- amorphous HfO2 with 6.7 F per nm², surface Hf atom (bonded to 3 O and 4 F, and to N of the adsorbate; 2.6 Å below the adsorbate-free surface's top heavy atom) beside intact adsorbed SiMe2(NMe2)2, coverage 0.84 per nm²: r²SCAN ΔSCF on r²SCAN+rVV10 geometries (remark: its lab check passed, but had no case like this; one small patch, and a learned potential made the glass; the surface is metastable, as it has a lower form; its calibration, in a metal, may not carry over; less sure for a transition metal in a compound) binding energy Eb of the hafnium 4f7/2 level with respect to the vacuum level of the surface without adsorbates (calibrated to one measured line) 22.71 eV